At the r2SCAN meta-GGA level, HfRhNiCu (Pmmm) (+1.6% biaxial strain parallel to (001), zero out-of-plane strain) (remark: without LO-TO splitting) shows a highest zone-center phonon of 226 cm-1.
According to PET-OMat-S (machine-learned potential), PbGeSi2O8 (Immm) (remark: without LO-TO splitting) has a highest zone-center phonon of 818 cm-1.